Computed values

Crystal; System; Method; Remark; Result
an O vacancy near the interface of amorphous Al2O3 on bixbyite In2O3(001); 4.7 Å into the bixbyite In2O3 from interface 1, total charge +2, reaction: H in the O vacancy + H on a nearby anion → the vacancy + H2; DFT-r2SCAN; "one path at one site in one model; the H2 is bound to the site; the end is hardly a minimum; only H's modes are counted, with one too many at the saddle; not checked against measurements"; "zero-point correction to the forward barrier (with hydrogen) -0.093 eV; zero-point correction to the forward barrier (with deuterium) -0.066 eV; zero-point correction to the reverse barrier (with hydrogen) -0.047 eV; zero-point correction to the reverse barrier (with deuterium) -0.033 eV; zero-point correction to the reaction energy (with hydrogen) -0.045 eV; zero-point correction to the reaction energy (with deuterium) -0.032 eV"
Si; interstitial chlorine next to a substitutional antimony atom, charge 0, atom: Sb with 6 Si at 2.53 to 3.04 Å and 1 Cl at 2.69 Å, part of the defect; HSE06 ΔSCF on r2SCAN geometries; "such values missed their lab check, which had only other elements; one k-point can split like atoms by about 0.3 eV"; core-level Sb 3d binding-energy shift (relative to Sb on Si's site at charge +1) -1.19 eV
Si dangling bond (backed by two Si and one O) with added CH3 near the interface of HfO2/SiO2 on Si(001); 0.6 Å into the Si from interface 1, the upper (001) face of Si against SiO2; DFT-HSE06; "one site in one model; the site was built around H, so may be tight; a lower structure may be missing; not checked against measurements"; "passivation reaction energy (negative if exothermic) exchanging atoms with graphite and H2 molecules (Fermi level at mid-gap of Si) -1.63 eV; passivation reaction energy (negative if exothermic) from CH4, releasing 1/2 H2 (Fermi level at mid-gap of Si) -0.26 eV"
slab model of the orthorhombic Pbcn ZrO₂ (001) surface (free-standing, 5 cation layers); indexed on a 5.0 × 5.6 × 5.2 Å cell, bare; r2SCAN+rVV10; "not checked against measurements; the Pbcn crystal isn't quite a minimum"; "surface stress along the cell's 5.03 Å edge (positive if tensile) -0.08 N/m; surface stress perpendicular to the cell's 5.03 Å edge (positive if tensile) 3.65 N/m; magnitude of the shear surface stress along the cell's 5.03 Å edge 0.01 N/m"